Simulation summary

According to r2SCAN+U+rVV10, Y2CoSnO6 (Pmc21) has a formation energy of -2.79 eV/atom. At the r2SCAN level, OI-TiO₂ (No. 61) shows a formation energy of -3.24 eV/atom. In experiments on TiO2 (Pbca), the formation enthalpy is -941.8 kJ/mol, or -3.254 eV/atom (brookite, 298 K). According to r2SCAN, TiSn₂ intermetallic (No. 123) has an atomic volume of 22.2 Å^3/atom. According to HSE06, VCu₁₂As₃S₁₆ (No. 161) has a computed direct band gap of 1.60 eV.